Simulation summary

Compound; System; Method; Hirshfeld atomic charge on rhodium in reactant 1 [e]; Length of the reacting Cl–Cl bond in the second reactant [Å]; Cl–Cl Mayer BO (reacting bond of reactant 2); Hirshfeld atomic charge of Cl at the reaction center in reactant 2 [e]
gas-phase oxidative addition of Cl2 to Rh(Me-amd)(CO)2, giving Rh(Me-amd)Cl2(CO)2; Me-amd: N,N'-dimethylacetamidinate; ωB97X-D3(BJ); 0.22; 1.98; 1.10; 0